Computed values

compound	system	theory	remark	dE_m/dε for in-plane biaxial strain, (001) plane (ε > 0 in tension) [meV/%]	min. dE_m/dε over orientations (uniaxial stress ∥ [100], tensile ε > 0) [meV/%]	highest change in migration barrier per unit tensile strain over all orientations, uniaxial stress along [100] [meV/%]
wurtzite BeO	Ru_{i} migration, path: the lowest for long-range travel within one plane, charge +1	DFT-r2SCAN	a rival form or path lies close; the supercell may bias an open shell's anisotropy; not checked against measurements	-96	-116	11